Simulation summary

Compound; Theory; Modulus of rigidity [GPa]; Young's modulus [GPa]
1T-zirconium ditelluride; r2SCAN+rVV10; 20; 49